{"formula": "titanium tantalum silicide (TiTaSi₄)", "sg": "Amm2, no. 38", "case": "(0 1 0) facet, 5.3 Å film", "xc": "GGA-PBEsol", "surface energy γ [J/m^2]": 2.16}
{"formula": "HfZrN2", "sg": "P-6m2", "case": "neutral Hf vacancy, 36-atom cell", "xc": "revPBE", "DOS near E_F (about ±0.4 eV) [states/eV per atom]": 0.264}